DFT results

OH-terminated m-ZrO₂(-111) (4.5 bridging OH nm⁻²), O atom (bonded to C and Hf, and to Zr of the surface; one of 2 alike) of intact adsorbed Hf(OMe)4, adsorbed at an areal density of 0.75/nm²; r2SCAN ΔSCF on r2SCAN+rVV10 geometries (remark: its lab check passed, but had no case like this; a bond of the surface opens); O 1s core ionization energy (relative to the vacuum level of the surface with no adsorbate, calibrated using one experimental peak) 536.23 eV; O 1s binding energy shift relative to the substrate peak 1.57 eV; initial-state component of the O 1s binding energy shift with respect to the substrate line 0.69 eV; O 1s final-state shift vs. the substrate line 0.88 eV